Computed values

| crystal | space group | functional | remark | result |
|---|---|---|---|---|
| BaFe2P2O8 | C2, #5 | r2SCAN meta-GGA | - | density 3.88 g/cm³; energy above competing phases 40 meV/atom; cohesive energy 5.51 eV/atom |
| CaPr2O4 | Pbam | HSE06 hybrid DFT | 4f levels left out | theoretical band gap 3.89 eV |
| Pt2Si3 | P63/mmc | r2SCAN meta-GGA | - | volume 15.9 Å³ per atom |
| Li2SrGeO4 (lithium strontium germanate) | Pmn2_1, #31 | HSE06 hybrid DFT | - | formation energy -2.29 eV per atom |